r2SCAN+rVV10 predicts that I1 S4 V1 (space group P-1, No. 2) has a mass density of 3.39 g/cm³, an energy relative to competing phases of 20 meV per atom, an atomisation energy per atom of 3.65 eV/atom and a total DOS at the Fermi energy of 0.31 per eV per atom.
r2SCAN+rVV10 gives In4 S8 Sb1 (space group F-43m, No. 216) a shear modulus G of 7 GPa and an elastic modulus of 21 GPa.
DFT-r2SCAN predicts that the (001) face of P3 Sb1 Sn2 Zn2 (space group C2, No. 5) has a surface energy per unit area of 0.7 J m-2.
r2SCAN+rVV10 predicts that Cu1 Te2 Y1 (space group P2/m, No. 10) has an average volume per atom of 28 Å3/atom.
DFT-r2SCAN predicts that Ag1 In3 Sb2 Te2 (space group P-4m2, No. 115) has a mass density of 5.69 g/cm³, an energy relative to competing phases of 7 meV per atom and an atomisation energy per atom of 2.77 eV/atom.
DFT-r2SCAN predicts that the (001) surface of MnRhGe4 (space group I4/mcm) has a work function φ of 3.8 eV.
DFT-r2SCAN gives the (011) face of Cu2 Ge1 S2 Te1 (space group Imm2, No. 44) a surface energy per unit area of 0.4 J m-2.
AMSET, without screening, in r2SCAN with spin-orbit coupling predicts that Pb1 Sb2 Te4 (space group R-3m, No. 166) (temperature: 600, carriers: holes, doping: 19) has a S (AMSET, p = 10¹⁹ cm⁻³, T = 600 K) of 247 μV K⁻¹.
the Boltzmann equation for a metal (on r2SCAN's electron-phonon coupling, with PBEsol's spin-orbit correction) predicts that Hf4 N1 (space group Pm-3m, No. 221) has an electron mean free path λ at 300 K (r2SCAN, with any SOC correction) of 3.7 nm, a phonon contribution to the electrical resistivity at 300 K at the r2SCAN level, with any spin-orbit coupling (SOC) correction included of 35.88 μΩ-cm, a r2SCAN resistivity of a square wire of width 8 nm at 300 K, including any spin-orbit correction of 46.6 μΩ-cm, a Drude momentum relaxation time of electrons at 300 K in r2SCAN, with any spin-orbit coupling correction included of 8.8 fs, a resistivity anisotropy ρ_max/ρ_min (r2SCAN, with any spin-orbit correction) of 1.00 and a phonon-limited resistivity at 300 K along the most conductive direction (r2SCAN, with any spin-orbit correction) of 35.88 μΩ-cm.
HSE06+D3 predicts that InSiTe3 (space group P-31m) has a computed minimum direct band gap of 1.25 eV, a mass density of 6.01 g/cm³ and an energy relative to competing phases of -61 meV per atom.
a model fitted to full electron-phonon transport (PBEsol, on bands fitted to HSE06's) predicts that Zn4TeSe2S (space group I-42m) has a maximum n-type power factor (direction-averaged, from a model fitted to full matrix elements) of 5.4 μW/(cm K²).
r2SCAN+rVV10 predicts that lanthanum oxybromide (space group P4/nmm, No. 129) has an E_f of -3.3 eV/atom.
HSE06, on the structure from r2SCAN+rVV10 gives Ti3GeO8 (space group Cmmm) an ion-clamped dielectric constant from the HSE06 hybrid functional of 5.50.
the Boltzmann equation for a metal (r2SCAN, scaled by Ziman's formula, with PBEsol's spin-orbit correction) predicts that Au1 Cd1 Sn1 (space group F-43m, No. 216) has a ρph(77 K) from Ziman's formula (r2SCAN, with any SOC correction) of 1.99 μΩ-cm.
DFT-r2SCAN predicts that Sc5 Se5 Si1 (space group Cm, No. 8) has a lowest plasma energy Ep over electric-field directions of 2.61 eV, an intermediate principal plasma energy normalized to the largest of 0.88, a total solar absorptance of a smooth, flat surface of 65 %, a light transmittance τv of a layer of thickness 200 nm under daylight illumination of 0.00 %, a localized surface plasmon resonance quality factor −ε1/ε2 at 555 nm of 0.00 and a spectral reflectance at 555 nm of 33 %.
DFT-r2SCAN predicts that the (211) face of Cu4 In1 Mg1 (space group F-43m, No. 216) has a surface energy per unit area of 1.4 J m-2.